Simulation summary

Ba2SrGe2 (#15); DFT-r2SCAN; plasma frequency 0.36 eV; rms Fermi velocity 1.73 ×10⁵ m/s; resistivity times mean free path 680 ×10⁻¹⁶ Ω m²; lowest plasma frequency 0.29 eV; highest plasma frequency 0.45 eV; resistivity times mean free path along best axis 481 ×10⁻¹⁶ Ω m²
CuAuS (#63); DFT-r2SCAN; field gradient Vzz (Cu) -7.54 ×10²¹ V/m²; field gradient's asymmetry (Cu) 0.45; quadrupole coupling size (Cu) 40.1 MHz; highest NQR line (Cu) 20.7 MHz; field gradient Vzz (S) -4.86 ×10²¹ V/m²; field gradient's asymmetry (S) 0.56
Sr3Ag2Au9 (#71); DFT-r2SCAN; elastic constant (C11) 125 GPa; elastic constant (C12) 82.2 GPa; elastic constant (C13) 57.4 GPa; elastic constant (C22) 105 GPa; elastic constant (C23) 67.9 GPa; elastic constant (C33) 93.1 GPa
BaPdSnSi2 (I4mm); DFT-r2SCAN; mean Bader basin volume (Ba) 25.1 Å³; mean Bader basin volume (Pd) 22.2 Å³; mean Bader basin volume (Sn) 25.6 Å³; mean Bader basin volume (Si) 19.9 Å³
C26H38N4NiO4 (#2); r²SCAN+rVV10 shifted to the HSE06 gap; refractive index at 589 nm (at 34° from b) 1.59; refractive index at 589 nm (at 35° from a) 1.88; refractive index at 589 nm (at 17° from c) 1.97
Li4P2S6 (#164); DFT-r2SCAN; electron mass (in the ab plane) 0.52 m_e; electron mass (along c) 3.5 m_e
HoPdSn (#189); DFT-r2SCAN; nearest neighbours (Pd–Sn) 2.77 Å; nearest neighbours (Ho–Pd) 3.01 Å
ReO3-type UO3; DFT-r2SCAN; electrons per atom (filled shells, U 6d) 1.6; band centre from the valence band top (filled shells, U 6d) -3.26 eV; electrons per atom (filled shells, U 5f) 2.4; band centre from the valence band top (filled shells, U 5f) -2.15 eV; electrons per atom (filled shells, O 2p) 4.4; band centre from the valence band top (filled shells, O 2p) -2.24 eV
ordered ScGa0.2Al0.8 (#123); DFT-r2SCAN; bulk modulus 82 GPa
MgAg2 (#63); DFT-r2SCAN; interband ε2 (0.5 eV) 51; interband ε2 (0.75 eV) 49; interband ε2 (1 eV) 25; interband ε2 (1.25 eV) 16; interband ε2 (1.5 eV) 9.7; interband ε2 (2 eV) 3.8
Sc5GaTe4 (I4/m); DFT-r2SCAN; volume 24.8 Å³ per atom
Y6Fe2Ge (#71); DFT-r2SCAN; states at the Fermi level per eV per atom of its element (Y 4d) 0.50; states at the Fermi level per eV per atom of its element (Fe 3d) 0.41; states at the Fermi level per eV per atom of its element (Ge 4s) 0.023; states at the Fermi level per eV per atom of its element (Ge 4p) 0.13
CuGePSe (R3m); DFT-r2SCAN; resistivity times mean free path along worst axis 143 ×10⁻¹⁶ Ω m²
Li2SrPbO4 (I-42m); DFT-r2SCAN; mean Bader basin volume (Li) 3.3 Å³; mean Bader basin volume (Sr) 16.6 Å³; mean Bader basin volume (Pb) 16.5 Å³; mean Bader basin volume (O) 16.4 Å³
YScIrZn (#216); DFT-r2SCAN; absorption of a small sphere in water (400 to 700 nm) 19 μm²/μm³; absorption of a small sphere in water (700 to 1350 nm) 9.2 μm²/μm³
KEr(SeO4)2 (#147); DFT-HSE06 (remark: 4f levels left out); calculated band gap 6.05 eV
PbMo3(BO3)4 (#5); r²SCAN+U; distance to the next valence band of its spin 0.01 eV
MgPdIn3 (P21/c); DFT-r2SCAN; plasma frequency 5.92 eV; rms Fermi velocity 8.88 ×10⁵ m/s; resistivity times mean free path 13.3 ×10⁻¹⁶ Ω m²; lowest plasma frequency 5.54 eV; highest plasma frequency 6.24 eV; resistivity times mean free path along best axis 12.0 ×10⁻¹⁶ Ω m²
Ba2CdZnO2Te2 (#156); r²SCAN+rVV10; mean Bader charge (Ba) 1.50 e; mean Bader charge (Cd) 0.71 e; mean Bader charge (Zn) 0.78 e; mean Bader charge (O) -1.36 e; mean Bader charge (Te) -0.88 e
Ac3Ga2RhO9 (#164); DFT-r2SCAN; distance to the next valence band 0.00 eV
CaLaBiTe (#160); r²SCAN+rVV10; field gradient Vzz (Te) -3.19 ×10²¹ V/m²; field gradient's asymmetry (Te) 0.00
Tl2SiTe3 (#2); r²SCAN+rVV10; energy of formation -0.24 eV per atom
LaRh4Ga6 (#187); DFT-r2SCAN; electrons per atom (filled shells, Ga 4s) 1.1; band centre from the Fermi level (filled shells, Ga 4s) -6.67 eV; electrons per atom (filled shells, Ga 4p) 1.9; band centre from the Fermi level (filled shells, Ga 4p) -3.67 eV
V12Cr (#166); DFT-r2SCAN (remark: metallic, and in good metals electrons carry most of the heat); bulk over shear modulus 2.94; longitudinal sound speed 6.09 km/s; transverse sound speed 2.94 km/s; mean sound speed 3.31 km/s; Debye temperature 412 K; minimum lattice thermal conductivity 1.2 W/(m K)
ordered Ta0.5Nb0.5Sn2 (#140); DFT-r2SCAN; mean Bader charge (Ta) 0.63 e; mean Bader charge (Nb) 0.62 e; mean Bader charge (Sn) -0.31 e
KNbSiO5 (#15); DFT-r2SCAN; energy above hull 62 meV/atom; cohesive energy 6.10 eV/atom; density 3.81 g/cm³
Sc2Mn3Ir (#12); DFT-r2SCAN; site moments (Sc) -0.24 μB; site moments (Ir) 0.08 μB
BaPt3P (#129); DFT-r2SCAN; mean interband ε2 from 800 to 2500 nm 25
Sr2IrPt3Sn4 (#115); DFT-r2SCAN; absorption of a small sphere in water (400 to 700 nm) 28 μm²/μm³; absorption of a small sphere in water (700 to 1350 nm) 5.1 μm²/μm³
AgAuS4 (P2/c); DFT-r2SCAN; elastic constant (C46) -4.5 GPa
K2CoWO2(PO4)2 (#92); r²SCAN+U; energy of formation -2.36 eV per atom
FeCoB (#62); DFT-r2SCAN; net moment 1.18 μB per atom